1. LaNbO (P4/nmm): r2SCAN meta-GGA volume 23.2 Å³ per atom